Computed values

Formula & Space group & Method & Calculated E$_g$ (direct) [eV] \\
\hline
Tl2InTaS5 & I4/m & r2SCAN & 1.80 \\